Computed values

r²SCAN run on high-pressure cubic palladium(II) fluoride(110) surface, terminated by a half-occupied layer of Pd2F2, with F beneath finished: average surface energy of the two slab faces = 0.80 J m⁻², ESS − EV (filled surface states) = 0.18 eV, depth of empty surface states below the conduction band minimum = 0.70 eV, half the trace of the mean surface stress tensor (tensile positive) = -0.8 N/m
r²SCAN run on Nb3MnSe6(10-11) surface (P6_322, no. 182), Se-terminated, with Nb and Se beneath finished: average surface energy of the two slab faces = 1.07 J m⁻², half the trace of the mean surface stress tensor (tensile positive) = 0.2 N/m
r2SCAN+rVV10 run on Zr5Te8(001) surface (C2/m, no. 12), Te-terminated, with Te and 2 Zr beneath and, on the other side, terminated by 2 Te, with Zr beneath finished: average surface energy of the two slab faces = 0.74 J m⁻², half the trace of the mean surface stress tensor (tensile positive) = 0.6 N/m
r²SCAN run on Zr3ScN(110) surface (Pm-3m, no. 221), ScZrN-terminated, with 2 Zr beneath and, on the other side, terminated by 2 Zr, with ScZrN beneath finished: average surface energy of the two slab faces = 2.05 J m⁻², half the trace of the mean surface stress tensor (tensile positive) = 1.6 N/m
r2SCAN+rVV10 run on Y4CuTe2Se (P2/m), (10-1) surface, ending in Y over TeSe and, on the other side, ending in Y2CuTe over Y finished: average surface energy of the two slab faces = 0.81 J m⁻², half the trace of the mean surface stress tensor (tensile positive) = 1.2 N/m
r²SCAN run on BaIr2GaP (I4mm), (001) surface, ending in Ba over P and, on the other side, ending in Ga over 2 Ir finished: average surface energy of the two slab faces = 0.94 J m⁻², half the trace of the mean surface stress tensor (tensile positive) = 0.3 N/m
r²SCAN run on tetragonal copper chromite(101) surface (I4_1/amd, no. 141), Cr-terminated, with Cu beneath and, on the other side, Cu-terminated, with 2 O beneath finished: average surface energy of the two slab faces = 1.73 J m⁻², half the trace of the mean surface stress tensor (tensile positive) = -1.0 N/m
r²SCAN run on Sr2IrO4 (distrontium iridium tetroxide) (I4/mmm, no. 139), (101) surface, terminated by a half-occupied layer of O, with IrO beneath and, on the other side, terminated by a half-occupied layer of O, with Sr beneath finished: average surface energy of the two slab faces = 1.18 J m⁻², half the trace of the mean surface stress tensor (tensile positive) = 0.2 N/m
r²SCAN run on Pd3YS4(110) surface (Pm-3n, no. 223), PdS2-terminated, with Pd beneath and, on the other side, Pd-terminated, with YS2 beneath finished: average surface energy of the two slab faces = 0.96 J m⁻², half the trace of the mean surface stress tensor (tensile positive) = 1.3 N/m
r²SCAN run on AlTi3N(110) surface (Pm-3m, no. 221), TiAlN-terminated, with 2 Ti beneath and, on the other side, terminated by 2 Ti, with TiAlN beneath finished: average surface energy of the two slab faces = 2.47 J m⁻², half the trace of the mean surface stress tensor (tensile positive) = 2.2 N/m
r²SCAN run on AlCu2Sc(111) surface (Fm-3m, no. 225), Cu-terminated, with Al beneath and, on the other side, Sc-terminated, with Cu beneath finished: average surface energy of the two slab faces = 1.68 J m⁻², half the trace of the mean surface stress tensor (tensile positive) = 3.1 N/m
r²SCAN run on Pt3Ni(001) surface (I4/mmm, no. 139), terminated by 2 Pt, with NiPt beneath and, on the other side, NiPt-terminated, with 2 Pt beneath finished: average surface energy of the two slab faces = 2.12 J m⁻², half the trace of the mean surface stress tensor (tensile positive) = 2.7 N/m
r²SCAN run on TiZr2C3(10-11) surface (P-3m1, no. 164), Zr-terminated, with C and Zr beneath and, on the other side, C-terminated, with Ti beneath finished: average surface energy of the two slab faces = 2.39 J m⁻², half the trace of the mean surface stress tensor (tensile positive) = 0.1 N/m
r²SCAN run on InAu2Tm2(100) surface (P4/mbm, no. 127), In-terminated, with Au beneath and, on the other side, Au-terminated, with Tm beneath finished: average surface energy of the two slab faces = 1.27 J m⁻², half the trace of the mean surface stress tensor (tensile positive) = 1.8 N/m
r²SCAN run on GaCuIrNi(100) surface (F-43m, no. 216), CuGa-terminated, with NiIr beneath and, on the other side, NiIr-terminated, with CuGa beneath finished: average surface energy of the two slab faces = 2.40 J m⁻², half the trace of the mean surface stress tensor (tensile positive) = 1.8 N/m
r²SCAN run on Ti2La3O7(101) surface (I4/mmm, no. 139), La-terminated, with O, La and O beneath and, on the other side, O-terminated, with La, O and TiO beneath finished: average surface energy of the two slab faces = 1.06 J m⁻², half the trace of the mean surface stress tensor (tensile positive) = 0.6 N/m